1. Cu on Al in CHA-type silica with 0 Ge: PBE-D3 CO2 binding energy 37.4 kJ/mol, volumetric mass density 1.60 g/cm^3, limiting pore diameter 3.2 Å